| crystal | symmetry | case | method | remark | result |
|---|---|---|---|---|---|
| 4H-silicon carbide | - | magnesium-for-silicon substitution paired with silicon on the carbon site, on the hexagonal site of Si and the quasi-cubic site of C, net spin 2 μB at charge +2 and 1 μB at charge +1, in a metastable form at charge +2 | DFT (r2SCAN) | it has rearranged away from the named sites; one charge is never the lowest (negative U); such energies were too low in their lab check | vertical emission energy for radiative capture of an electron by the defect in charge state +2 1.53 eV; optical ionization energy (vertical) for hole detrapping from charge +2 1.07 eV |
| monoclinic gallium(III) oxide | - | hafnium-for-gallium substitution paired with an oxygen monovacancy, on the Ga site with 6 O neighbours at a mean 2.00 Å and the O site with 3 Ga neighbours at a mean 1.87 Å, net spin 1 μB at charge +2 and 0 μB at charge +1, in a metastable form at charge +2 | HISS | one charge is never the lowest (negative U); the pair isn't bound at some charges; the host also self-traps holes; such values missed their lab check | vertical optical emission energy, defect to valence band, charge +1 before capture 0.73 eV; optical ionization energy (vertical) for hole detrapping from charge +2 3.83 eV |
| alpha-Al2O3 | R-3c | Ta on Al's site, net spin 0 μB at charge +2 and 1 μB at charge +1 | DFT (r2SCAN) | such energies were too low in their lab check | vertical emission energy for radiative capture of an electron by the defect in charge state +2 2.23 eV; vertical photoionization energy for electron emission from charge state +1 4.62 eV; vertical optical emission energy, defect to valence band, charge +1 before capture 2.53 eV; optical ionization energy (vertical) for hole detrapping from charge +2 4.92 eV |
| diamond cubic silicon | Fd-3m | substitutional bismuth atom paired with a substitutional platinum atom, net spin 0 μB at charge +1 and 1 μB at charge 0 | DD-r2SCAN | the spin is unsure; such values missed their lab check | vertical emission energy for radiative capture of an electron by the defect in charge state +1 0.48 eV; vertical photoionization energy for electron emission from charge state 0 0.87 eV; vertical optical emission energy, defect to valence band, charge 0 before capture 0.28 eV; optical ionization energy (vertical) for hole detrapping from charge +1 0.67 eV |
| wurtzite aluminum nitride | P63mc | tungsten-for-aluminum substitution, net spin 0 μB at charge +3 and 1 μB at charge +2 | DD-r2SCAN | such values missed their lab check | vertical emission energy for radiative capture of an electron by the defect in charge state +3 3.78 eV; vertical photoionization energy for electron emission from charge state +2 5.49 eV; vertical optical emission energy, defect to valence band, charge +2 before capture 1.16 eV; optical ionization energy (vertical) for hole detrapping from charge +3 2.87 eV |
| rutile TiO2 | P42/mnm | Ru on Ti's site, net spin 3 μB at charge +1 and 2 μB at charge 0, in a metastable form at charge +1 | DFT (r2SCAN) | depends on the cell's size; such energies were too low in their lab check | vertical emission energy for radiative capture of an electron by the defect in charge state +1 0.34 eV; vertical photoionization energy for electron emission from charge state 0 1.82 eV |
| α-quartz germania | - | magnesium-for-germanium substitution, net spin 1 μB at charge +1 and 0 μB at charge 0 | DD-r2SCAN | it has rearranged away from the named sites; the same atoms are lower as another defect; such values missed their lab check | vertical emission energy for radiative capture of an electron by the defect in charge state +1 3.33 eV; vertical photoionization energy for electron emission from charge state 0 6.34 eV; vertical optical emission energy, defect to valence band, charge 0 before capture 1.48 eV; optical ionization energy (vertical) for hole detrapping from charge +1 4.50 eV |
| sphalerite zinc(II) selenide | - | selenium on the zinc site, net spin 0 μB at charge +2 and 1 μB at charge +1 | DFT (r2SCAN) | a lower electronic state was found; one charge would lose its carrier to a band; such energies were too low in their lab check | vertical emission energy for radiative capture of an electron by the defect in charge state +2 1.11 eV; optical ionization energy (vertical) for hole detrapping from charge +2 0.77 eV |
| alpha-quartz silicon dioxide | - | zirconium-for-silicon substitution paired with a silicon monovacancy, net spin 1 μB at charge +1 and 0 μB at charge 0 | HISS | such values missed their lab check | vertical emission energy for radiative capture of an electron by the defect in charge state +1 5.20 eV; optical ionization energy (vertical) for hole detrapping from charge +1 3.77 eV |
| monoclinic hafnia | P21/c | niobium-for-hafnium substitution paired with the hydrogen interstitial, net spin 1 μB at charge -1 and 2 μB at charge -2, in a metastable form at charge -1 | HISS | the pair isn't bound at some charges; such values missed their lab check | vertical emission energy for radiative capture of an electron by the defect in charge state -1 0.26 eV; vertical photoionization energy for electron emission from charge state -2 2.38 eV |
| HZO (HfZrO4) | Pc | oxygen divacancy, on the O site with 2 Hf + 1 Zr neighbours at a mean 2.11 Å and the O site with 2 Hf + 2 Zr neighbours at a mean 2.19 Å, net spin 0 μB at charge +2 and 1 μB at charge +1 | DFT (r2SCAN) | a lower electronic state was found; such energies were too low in their lab check | vertical emission energy for radiative capture of an electron by the defect in charge state +2 0.32 eV; vertical photoionization energy for electron emission from charge state +1 2.55 eV |
| monoclinic zirconium dioxide | P21/c | nitrogen-for-oxygen substitution, on the O site with 3 Zr neighbours at a mean 2.09 Å, net spin 0 μB at charge +5 and 1 μB at charge +4 | hybrid DFT (HSE06) | it has rearranged away from the named sites; such energies were too low in their lab check | vertical emission energy for radiative capture of an electron by the defect in charge state +5 2.99 eV |
| hexagonal La2O3 | P-3m1 | Cu on La's site, net spin 1 μB at charge -1 and 0 μB at charge -2 | DD-r2SCAN | it has rearranged away from the named sites; such values missed their lab check | vertical emission energy for radiative capture of an electron by the defect in charge state -1 0.75 eV; vertical photoionization energy for electron emission from charge state -2 4.60 eV |
| boron nitride (BN) | F-43m | boron on the nitrogen site, net spin 1 μB at charge -1 and 0 μB at charge -2 | DD-r2SCAN | such values missed their lab check | vertical emission energy for radiative capture of an electron by the defect in charge state -1 1.57 eV; vertical photoionization energy for electron emission from charge state -2 3.20 eV; vertical optical emission energy, defect to valence band, charge -2 before capture 3.47 eV; optical ionization energy (vertical) for hole detrapping from charge -1 5.11 eV |
| zinc-blende GaP | F-43m | Re on Ga's site, net spin 1 μB at charge +1 and 0 μB at charge 0 | HISS | such values missed their lab check | vertical emission energy for radiative capture of an electron by the defect in charge state +1 1.90 eV; vertical photoionization energy for electron emission from charge state 0 2.11 eV; vertical optical emission energy, defect to valence band, charge 0 before capture 0.43 eV; optical ionization energy (vertical) for hole detrapping from charge +1 0.64 eV |
| wurtzite gallium(III) nitride | P63mc | tantalum interstitial, net spin 1 μB at charge +4 and 0 μB at charge +3, in a metastable form at charge +4 | HISS | the same atoms are lower as another defect; an unsure charge correction; such values missed their lab check | vertical emission energy for radiative capture of an electron by the defect in charge state +4 2.15 eV; vertical photoionization energy for electron emission from charge state +3 3.77 eV; vertical optical emission energy, defect to valence band, charge +3 before capture 0.29 eV; optical ionization energy (vertical) for hole detrapping from charge +4 1.91 eV |